SiGe (space group Imm2), -2.4% biaxial strain in the (001) plane | PBEsol | E_strained − E_unstrained: 12.34 meV per atom | direction-averaged in-plane stress σip (positive for tension): -3.735 GPa
Ga₂MoWO₈F₂ (space group No. 115), -0.8% uniaxial strain along [100] | DSH | computed Eg: 6.7 eV
In3AlP2N2 (space group Cmm2) | r2SCAN | density: 5.122 g/cm³ | nearest-neighbor distance averaged over all atoms: 2.160 Å | a: 7.424 Å | b-axis length: 7.639 Å | c: 5.275 Å | average distance from the N site to its 4 nearest neighbors: 2.175 Å
ordered SrGa₁.₅Al₀.₅ (space group No. 187) | LDA | V/N: 25 Å3/atom
Cd₂SiTe₄ (space group No. 121) | revM11 | computed lowest direct bandgap: 6.297 eV
Cu-Au-Ag compound CuAuAg₄ (space group No. 12) | PET-MAD-S 1.6 (machine-learned potential) | V/N: 17 Å3/atom
Hf-Pd-Ir compound Hf₂PdIr (space group No. 225) | r2SCAN (remark: doubtful) | mean Fermi speed: 4.919 10⁵ m/s
gadolinium scandium oxide GdScO₂ (space group No. 166), at 4 GPa | optB86b-vdW+U | largest local spin magnetic moment μ_spin: 6.844 μ_B
lutetium palladium platinum phosphide Lu₂PdPtP₂ (space group No. 8) | r²SCAN+SOC (remark: doubtful: it includes the strain energy of another functional's geometry) | ΔE_mix vs. P6̄m2 LuPtP and P6̄m2 LuPdP: 0.334 meV per atom
CdAl₄As₄S (space group No. 160), +0.75% biaxial strain in the (0001) plane | PBEsol | E_strained − E_unstrained: 1.098 meV per atom | direction-averaged in-plane stress σip (positive for tension): 1.060 GPa
lanthanum yttrium gold germanide LaYAuGe (space group No. 38) | r2SCAN | λe-ph: 0.371 | mean free path of electrons at 300 K: 4.481 nm
Li-Mg-Sc-Pt compound LiMgSc₂Pt₂ (space group No. 2) | HSE06 | computed Eg: 0.0 eV
cadmium magnesium telluride Cd₆MgTe₇ (space group No. 160) | r2SCAN | enthalpy of formation: -0.6 eV atom⁻¹
Sr-Rh-Al compound Sr₂RhAl (space group No. 160) | vdW-DF2 | near-Fermi-level density of states (DOS, window half-width ≈ 0.2 eV): 0.699 states/eV per atom | mean Fermi speed: 3.639 10⁵ m/s
titanium ruthenium iron germanide TiRuFeGe (space group No. 216), +3% uniaxial strain along [001] | WC | V/N: 13 Å3/atom
Ca3SeC3 (space group Cmmm) | vdW-DF-C09 | enthalpy of formation: -0.6 eV atom⁻¹